Calculated properties

| compound | symmetry | functional | density [g/cc] | decomposition energy ΔEd (compound minus competing phases) [meV/atom] | electronic DOS g(EF) [per eV per atom] |
|---|---|---|---|---|---|
| monoclinic Bi4PtBr4 | C2/m, No. 12 | r2SCAN+D4 | 8.11 | 72 | 0.10 |